Simulation summary

We ran r2SCAN on MnRhPdAl [I-4m2, no. 119] and found that its K0 is 178 GPa. When WRu3Ga2 [P4/mmm] is calculated with r2SCAN, the Fermi-level DOS including spin-orbit effects is 0.58 per eV per atom.